RPBE ΔSCF on r²SCAN+rVV10 geometries predicts that a surface Co atom (bonded to 9 Co, and to Mg of the adsorbate; level with the adsorbate-free surface's top heavy atom; one of 3 alike) beside reacted MgCp2 (split into C5H5Mg (on Co) and C5H5 (on Co)) on bare (0001)-oriented cobalt surface (coverage 1.19 per nm²) (remark: its lab check passed, but had no case like this; other products may be lower; about the mean of a spin-split line) has a core-level Co 2p3/2 binding-energy shift (relative to the substrate's own line) of -0.11 eV.
RPBE ΔSCF on r²SCAN+rVV10 geometries gives a surface Co atom (bonded to 7 Si, and to Ta of the adsorbate; 0.2 Å below the adsorbate-free surface's top heavy atom) beside reacted Ta(NMe2)5 (split into C8H24N4Ta (on Co and Si) and C2H6N (on Si)) on adsorbate-free CoSi2(111) cut to expose an intact Si-Co-Si sandwich layer (coverage 0.91 per nm²) (remark: its lab check passed, but had no case like this; other products may be lower) a core-level Co 2p3/2 binding-energy shift (relative to the substrate's own line) of -0.04 eV.